Calculated properties

## UTiO5 (space group No. 57)
r2SCAN+rVV10 results
total magnetic moment per atom: 0.00 Bohr magnetons per atom

## SrAu2O2 (space group No. 141)
r2SCAN results
total magnetic moment per atom: 0.00 Bohr magnetons per atom

## MgMo2O7 (space group No. 4)
r2SCAN results
total magnetic moment per atom: 0.00 Bohr magnetons per atom

## Li4TlSbO6 (space group No. 12)
r2SCAN+rVV10 results
total magnetic moment per atom: 0.00 Bohr magnetons per atom

## TaO(AsO4) (space group No. 29)
r2SCAN results
total magnetic moment per atom: 0.00 Bohr magnetons per atom

## NbGeB (space group No. 63)
r2SCAN+rVV10 results
total magnetic moment per atom: 0.00 Bohr magnetons per atom

## BaIrGe3 (space group No. 107)
r2SCAN+rVV10 results
total magnetic moment per atom: 0.00 Bohr magnetons per atom

## KBr (space group No. 194)
r2SCAN results
total magnetic moment per atom: 0.00 Bohr magnetons per atom

## Rh6AgGe3Sb (space group No. 187)
r2SCAN results
total magnetic moment per atom: 0.00 Bohr magnetons per atom

## Cs2Pt3Pb5 (space group R-3m)
PBE results
total magnetic moment per atom: 0.00 Bohr magnetons per atom

## TaW6Mo2As (space group No. 129)
r2SCAN results
total magnetic moment per atom: 0.00 Bohr magnetons per atom

## PbZrSi2O8 (space group No. 82)
r2SCAN+rVV10 results
total magnetic moment per atom: 0.00 Bohr magnetons per atom

## LiCe2N3 (space group No. 71)
r2SCAN+rVV10 results
total magnetic moment per atom: 0.00 Bohr magnetons per atom

## Mg2ScNbO6 (space group No. 146)
r2SCAN results
total magnetic moment per atom: 0.00 Bohr magnetons per atom

## Tc2H (space group P-3m1)
r2SCAN+rVV10 results
total magnetic moment per atom: 0.00 Bohr magnetons per atom

## TiSeBr (space group No. 11)
r2SCAN+rVV10 results
total magnetic moment per atom: 0.00 Bohr magnetons per atom

## Ti2HgN (space group No. 194)
r2SCAN results
total magnetic moment per atom: 0.00 Bohr magnetons per atom

## K2Cu9S6 (space group C2)
r2SCAN results
total magnetic moment per atom: 0.00 Bohr magnetons per atom

## YScNi (space group No. 189)
r2SCAN results
total magnetic moment per atom: 0.00 Bohr magnetons per atom

## Na2CeO3 (space group No. 12)
r2SCAN results
total magnetic moment per atom: 0.00 Bohr magnetons per atom

## CsHf3Te2 (space group No. 123)
r2SCAN+rVV10 results
total magnetic moment per atom: 0.00 Bohr magnetons per atom

## KAgBr2 (space group P2/m)
r2SCAN+rVV10 results
total magnetic moment per atom: 0.00 Bohr magnetons per atom

## LaThN2 (space group Pmmn)
r2SCAN results
total magnetic moment per atom: 0.00 Bohr magnetons per atom

## OsGa2 (space group No. 70)
r2SCAN+rVV10 results
total magnetic moment per atom: 0.00 Bohr magnetons per atom